CdZn2In2O6 (R3m) (at 10 GPa) was studied in r2SCAN+rVV10, where its volume equals 12.5 Å³/atom.

Within DFT (PBEsol), Zr2Co2BiSb (P-4m2) (1 + 1 superlattice) is found to have a formation energy of -0.66 eV/atom.

Within SevenNet-l3i5 (machine-learned potential), La2InGa3Al4 (Amm2) (+0.8% uniaxial strain along [001]) is found to have a lowest optical phonon at the zone centre (negative if imaginary) of 41.03 cm⁻¹.

Pb5C4Ge (I-4m2) was studied in r2SCAN meta-GGA, where its volume equals 21.2 Å³/atom.

Within rev-vdW-DF2, Ti2Au (I4/mcm) is found to have a density of states within about 0.2 eV of the Fermi level of 1.424 states/eV per atom.

SrLaAg2Si2 (P-3m1) (on the lattice of SrLaAg2Ge2) was studied in SevenNet-l3i5 (machine-learned potential), where its lowest optical phonon at the zone centre (negative if imaginary) equals 71.03 cm⁻¹.

PbSb2O6 (C2/m) was studied in PBEsol+U, where its hole mass (harmonic mean over directions) equals 0.957 m_e.

WRu2Pt (P4/mmm) was studied in SevenNet-0 (machine-learned potential), where its shear modulus (Hill average) equals 83.41 GPa, its Young's modulus (Hill average) equals 230.6 GPa, its elastic constant C11 equals 419.7 GPa, its elastic constant C12 equals 274.8 GPa, its elastic constant C13 equals 300.5 GPa and its elastic constant C33 equals 353.6 GPa.

Ti3ZnC (Pm-3m) was studied in SG4, where its formation energy equals -0.53 eV/atom.

ZrPd2 (Fddd) was studied in r2SCAN+rVV10, where its density of states within about 0.2 eV of the Fermi level equals 0.321 states/eV per atom.

Within DFT (PBEsol), CuNbO3 (C2/m) (+0.8% biaxial strain in the (001) plane) is found to have an energy relative to the unstrained cell of 0.475 meV/atom and a mean in-plane stress, positive in tension of 0.693 GPa.

Mg4SSe3 (Pm-3m) (-0.8% uniaxial strain along [110]) was studied in optPBE-vdW, where its volume equals 20.1 Å³/atom.

IrSnSe (P21/c) was studied in SevenNet-0+D3(BJ) (machine-learned potential), where its volume equals 20.0 Å³/atom.

LiPd2Au9 (P-3m1) was studied in r2SCAN meta-GGA, where its formation energy equals -0.19 eV/atom.

Pb4O2F2IBr (Cmm2) was studied in MS1, where its volume equals 23.6 Å³/atom.

ZnBiS2I (C2/m) was studied in HSE06 hybrid DFT, where its calculated smallest direct gap equals 2.796 eV.